Calculated properties

DFT-HSE06 run on NbTaC in P3m1 finished: N(E) within ~0.4 eV of EF = 0.227 states/eV per atom
DFT-HSE06 run on YLa5As6 in C2/m, neutral arsenic vacancy (VAs) (site 1 of 2), 36-atom supercell finished: N(E) within ~0.4 eV of EF = 0.215 states/eV per atom